Q: What does r2SCAN give for GaAuCa (Pnma)?
A: The maximum first-shell bond length around calcium is 3.821 Å.

Q: What does r2SCAN give for NiPdCaSrAs4 (P1) (ε_[100] = -0.5%, uniaxial)?
A: The maximum first-shell bond length around calcium is 3.509 Å and the mean lateral strain ε_lat is 0.184 %.